Relaxed structures from a DFT study of these cases:
- a 2-atom Co cluster on β-Si3N4(10-10) with 4.5 NH2 and 4.5 NH per nm²
- a single Co adatom on β-Si3N4(10-10) with 4.5 NH2 and 4.5 NH per nm²
- a 3-atom Co cluster on β-Si3N4(10-10) with 4.5 NH2 and 4.5 NH per nm²
- a 4-atom Co cluster on β-Si3N4(10-10) with 4.5 NH2 and 4.5 NH per nm²
- a 5-atom Co cluster on β-Si3N4(10-10) with 4.5 NH2 and 4.5 NH per nm²
- a 6-atom Co cluster on β-Si3N4(10-10) with 4.5 NH2 and 4.5 NH per nm²

They can include metastable forms and reference structures, such as a clean host or a free molecule. Learned potentials proposed many of the starting structures, and made any amorphous part.

A slab (Co6H30N54Si36, net moment 12 μB), relaxed in rev-vdW-DF2 with the first 48 atoms held:
126
Lattice="11.5584 0 0 -1.5723 11.451 0 0 0 27.6" pbc="T T F"
H 10.956 0.417 2
H 8.768 2.326 2
H 6.58 4.234 2
H 4.391 6.142 2
H 2.203 8.051 2
H 0.014 9.96 2
H 4.838 0.961 3.159
H 2.649 2.87 3.159
H 0.461 4.778 3.159
H 9.831 6.686 3.159
H 7.642 8.595 3.159
H 5.454 10.504 3.159
Si 10.872 0.317 3.477
Si 8.683 2.225 3.477
Si 6.495 4.134 3.477
Si 4.306 6.042 3.477
Si 2.118 7.951 3.477
Si -0.071 9.859 3.477
N 5.232 0.477 3.956
N 9.247 0.663 3.975
N 3.044 2.386 3.956
N 7.058 2.571 3.975
N 0.855 4.294 3.956
N 4.87 4.48 3.975
N 10.225 6.203 3.956
N 2.681 6.388 3.975
N 8.037 8.111 3.956
N 0.493 8.297 3.975
N 5.848 10.02 3.956
N 9.863 10.205 3.975
N 0.355 1.511 4.179
N 9.725 3.42 4.179
N 7.536 5.328 4.179
N 5.348 7.237 4.179
N 3.159 9.145 4.179
N 0.971 11.054 4.179
Si 1.998 1.186 4.629
Si -0.19 3.095 4.629
Si 9.18 5.004 4.629
Si 6.991 6.912 4.629
Si 4.803 8.82 4.629
Si 2.614 10.729 4.629
Si 6.138 1.516 4.997
Si 3.95 3.425 4.997
Si 1.761 5.333 4.997
Si -0.427 7.242 4.997
Si 8.943 9.15 4.997
Si 6.754 11.059 4.997
N 7.26 0.597 5.953
N 5.07 2.51 5.95
N 2.878 4.419 5.951
N 0.686 6.324 5.96
N 10.063 8.243 5.972
N 7.885 10.144 5.97
N 2.114 1.29 6.356
N -0.086 3.202 6.358
N 9.274 5.096 6.38
N 7.09 6.996 6.378
N 4.913 8.912 6.367
N 2.732 10.821 6.352
Si 3.264 0.389 7.305
Si 1.067 2.31 7.308
Si 10.43 4.203 7.334
Si 8.237 6.115 7.35
Si 6.045 8.017 7.34
Si 3.868 9.932 7.326
Si 7.391 0.742 7.684
Si 5.208 2.65 7.681
Si 3.011 4.566 7.68
Si 0.829 6.47 7.693
Si 10.211 8.4 7.712
Si 8.022 10.292 7.71
N 6.872 2.349 8.128
N 4.666 4.247 8.132
N 9.035 0.424 8.167
N 2.476 6.151 8.168
N 0.294 8.053 8.18
N 4.181 1.438 8.288
N 1.968 3.37 8.298
N -0.214 5.265 8.324
N 9.162 7.187 8.314
N 6.976 9.079 8.317
N 9.673 9.987 8.252
N 4.783 10.993 8.307
N 0.151 1.292 8.38
N 9.543 3.183 8.449
N 2.975 8.92 8.431
N 0.798 10.808 8.378
N 7.35 5.111 8.514
N 5.152 7.008 8.466
Si 10.086 1.591 8.876
Si 7.898 3.51 8.877
Si 5.685 5.418 8.9
Si 3.498 7.343 8.901
Si 1.334 9.246 8.884
Si -0.802 11.212 8.879
H 4.164 1.316 9.315
H 2 3.183 9.317
H -0.039 4.944 9.277
H 9.107 7.057 9.323
H 6.738 9.105 9.309
H 4.552 11.047 9.314
N 9.928 1.354 10.59
N 5.334 5.135 10.629
N 3.348 7.128 10.619
N 1.074 9.152 10.605
N -0.598 11.404 10.642
N 7.746 3.273 10.656
H 8.544 2.668 10.93
Co 4.139 3.427 10.882
H 4.698 5.91 10.929
H 9.274 0.683 10.993
Co 2.326 1.472 11.031
H 2.636 6.496 10.991
H 0.959 8.216 10.989
H -0.183 10.533 11.021
H 0.092 0.161 11.117
Co 6.139 2.129 11.195
H 7.868 4.147 11.178
H 3.509 7.925 11.237
H 1.758 9.67 11.174
H 10.516 1.831 11.275
H 6.119 5.12 11.281
Co 5.721 0.074 11.71
Co 2.311 3.337 12.085
Co 4.171 1.629 12.223

A slab (Co6H30N54Si36, net moment 12 μB), relaxed in PBEsol with the first 48 atoms held:
126
Lattice="11.5584 0 0 -1.5723 11.451 0 0 0 27.6" pbc="T T F"
H 10.956 0.417 2
H 8.768 2.326 2
H 6.58 4.234 2
H 4.391 6.142 2
H 2.203 8.051 2
H 0.014 9.96 2
H 4.838 0.961 3.159
H 2.649 2.87 3.159
H 0.461 4.778 3.159
H 9.831 6.686 3.159
H 7.642 8.595 3.159
H 5.454 10.504 3.159
Si 10.872 0.317 3.477
Si 8.683 2.225 3.477
Si 6.495 4.134 3.477
Si 4.306 6.042 3.477
Si 2.118 7.951 3.477
Si -0.071 9.859 3.477
N 5.232 0.477 3.956
N 9.247 0.663 3.975
N 3.044 2.386 3.956
N 7.058 2.571 3.975
N 0.855 4.294 3.956
N 4.87 4.48 3.975
N 10.225 6.203 3.956
N 2.681 6.388 3.975
N 8.037 8.111 3.956
N 0.493 8.297 3.975
N 5.848 10.02 3.956
N 9.863 10.205 3.975
N 0.355 1.511 4.179
N 9.725 3.42 4.179
N 7.536 5.328 4.179
N 5.348 7.237 4.179
N 3.159 9.145 4.179
N 0.971 11.054 4.179
Si 1.998 1.186 4.629
Si -0.19 3.095 4.629
Si 9.18 5.004 4.629
Si 6.991 6.912 4.629
Si 4.803 8.82 4.629
Si 2.614 10.729 4.629
Si 6.138 1.516 4.997
Si 3.95 3.425 4.997
Si 1.761 5.333 4.997
Si -0.427 7.242 4.997
Si 8.943 9.15 4.997
Si 6.754 11.059 4.997
N 2.885 4.425 5.929
N 0.694 6.325 5.933
N 7.267 0.609 5.969
N 5.062 2.502 5.952
N 10.054 8.227 5.956
N 7.878 10.155 5.97
N 2.125 1.271 6.363
N -0.06 3.211 6.362
N 9.267 5.094 6.356
N 7.085 6.998 6.369
N 4.9 8.893 6.373
N 2.73 10.806 6.37
Si 3.248 0.358 7.329
Si 1.052 2.272 7.3
Si 10.407 4.189 7.299
Si 8.221 6.096 7.33
Si 6.04 8.001 7.342
Si 3.859 9.905 7.342
Si 3.041 4.584 7.64
Si 0.836 6.488 7.649
Si 7.409 0.753 7.712
Si 5.208 2.654 7.677
Si 10.195 8.37 7.687
Si 8.017 10.301 7.713
N 4.66 4.244 8.116
N 2.494 6.17 8.064
N 0.288 8.047 8.133
N 6.832 2.332 8.183
N 9.661 9.945 8.188
N 9.049 0.434 8.252
N 4.127 1.47 8.318
N 2.002 3.345 8.299
N -0.186 5.241 8.27
N 9.171 7.142 8.305
N 6.961 9.083 8.309
N 4.765 10.999 8.314
N 0.165 1.245 8.369
N 9.511 3.179 8.376
N 7.337 5.094 8.445
N 0.794 10.8 8.439
N 5.16 6.992 8.483
N 2.971 8.901 8.482
Si 10.132 1.659 8.922
H 2.588 2.751 8.911
Si 7.893 3.508 8.905
Si 5.696 5.386 8.911
Si 3.503 7.303 8.898
Si 1.305 9.216 8.91
Si -0.857 11.142 8.899
H -0.626 5.484 9.193
H 4.355 1.12 9.251
H 9.179 6.957 9.313
H 7.029 8.847 9.298
H 4.902 10.707 9.281
Co 0.982 4.273 9.849
N 7.892 3.247 10.612
N 5.491 5.056 10.581
N 1.012 8.972 10.585
N -1.094 11.112 10.611
N 10.189 1.718 10.699
N 3.281 7.048 10.672
H 4.603 4.657 10.936
H 0.735 8.038 10.928
H 10.536 0.796 11.032
H 9.227 1.923 11.035
H 6.968 3.365 11.034
H -0.831 10.216 11.032
H 0.977 0.422 11.099
H 8.576 3.845 11.108
H 4.196 6.811 11.082
H 2.929 7.925 11.08
H 6.084 5.438 11.314
H 1.352 9.585 11.323
Co -0.132 3.159 11.416
Co 2.013 5.589 11.365
Co -0.275 5.379 11.483
Co 2.175 3.368 11.578
Co 0.942 4.437 13.04

A slab (Co6H30N54Si36, net moment 12 μB), relaxed in rev-vdW-DF2 with the first 48 atoms held:
126
Lattice="11.5584 0 0 -1.5723 11.451 0 0 0 27.6" pbc="T T F"
H 10.956 0.417 2
H 8.768 2.326 2
H 6.58 4.234 2
H 4.391 6.142 2
H 2.203 8.051 2
H 0.014 9.96 2
H 4.838 0.961 3.159
H 2.649 2.87 3.159
H 0.461 4.778 3.159
H 9.831 6.686 3.159
H 7.642 8.595 3.159
H 5.454 10.504 3.159
Si 10.872 0.317 3.477
Si 8.683 2.225 3.477
Si 6.495 4.134 3.477
Si 4.306 6.042 3.477
Si 2.118 7.951 3.477
Si -0.071 9.859 3.477
N 5.232 0.477 3.956
N 9.247 0.663 3.975
N 3.044 2.386 3.956
N 7.058 2.571 3.975
N 0.855 4.294 3.956
N 4.87 4.48 3.975
N 10.225 6.203 3.956
N 2.681 6.388 3.975
N 8.037 8.111 3.956
N 0.493 8.297 3.975
N 5.848 10.02 3.956
N 9.863 10.205 3.975
N 0.355 1.511 4.179
N 9.725 3.42 4.179
N 7.536 5.328 4.179
N 5.348 7.237 4.179
N 3.159 9.145 4.179
N 0.971 11.054 4.179
Si 1.998 1.186 4.629
Si -0.19 3.095 4.629
Si 9.18 5.004 4.629
Si 6.991 6.912 4.629
Si 4.803 8.82 4.629
Si 2.614 10.729 4.629
Si 6.138 1.516 4.997
Si 3.95 3.425 4.997
Si 1.761 5.333 4.997
Si -0.427 7.242 4.997
Si 8.943 9.15 4.997
Si 6.754 11.059 4.997
N 2.882 4.422 5.935
N 0.696 6.326 5.936
N 7.265 0.605 5.972
N 5.061 2.501 5.956
N 10.055 8.225 5.958
N 7.876 10.151 5.973
N 2.113 1.267 6.366
N -0.061 3.215 6.37
N 9.269 5.1 6.364
N 7.079 6.999 6.372
N 4.894 8.895 6.376
N 2.721 10.805 6.372
Si 3.242 0.359 7.337
Si 1.05 2.27 7.312
Si 10.406 4.189 7.311
Si 8.215 6.098 7.336
Si 6.033 8.001 7.348
Si 3.851 9.906 7.348
Si 3.042 4.585 7.65
Si 7.406 0.755 7.718
Si 5.206 2.655 7.687
Si 0.844 6.497 7.652
Si 10.197 8.378 7.689
Si 8.017 10.302 7.719
N 4.662 4.248 8.128
N 2.494 6.172 8.086
N 0.293 8.055 8.133
N 6.836 2.338 8.185
N 9.663 9.951 8.188
N 9.049 0.434 8.257
N 4.13 1.466 8.316
N 1.981 3.362 8.304
N -0.198 5.259 8.299
N 9.178 7.142 8.312
N 6.969 9.075 8.314
N 4.77 10.994 8.315
N 0.167 1.254 8.4
N 9.513 3.184 8.401
N 7.336 5.099 8.459
N 5.156 6.997 8.495
N 2.968 8.906 8.494
N 0.79 10.807 8.456
Si 10.126 1.655 8.943
Si 7.89 3.511 8.922
Si 5.694 5.393 8.928
Si 3.502 7.312 8.921
Si 1.303 9.223 8.928
Si -0.86 11.143 8.921
H 2.486 2.822 9.022
H -0.763 5.633 9.077
H 4.232 1.215 9.301
H 9.011 7.115 9.32
H 6.901 8.953 9.324
H 4.785 10.803 9.316
Co 0.923 4.323 9.909
N 7.859 3.237 10.629
N 5.495 5.065 10.6
N 1.014 8.978 10.602
N -1.117 11.075 10.63
N 10.168 1.698 10.725
N 3.293 7.067 10.7
H 6.927 3.311 11.039
H 4.625 4.647 10.962
H 0.711 8.062 10.963
H -0.912 10.163 11.04
H 10.502 0.78 11.064
H 9.214 1.901 11.067
H 4.205 6.839 11.113
H 2.944 7.94 11.115
H 0.963 0.351 11.157
H 8.508 3.837 11.159
H 6.095 5.441 11.331
H 1.315 9.618 11.333
Co 1.996 5.582 11.436
Co -0.135 3.141 11.499
Co 2.147 3.311 11.623
Co -0.28 5.415 11.598
Co 0.944 4.392 13.139
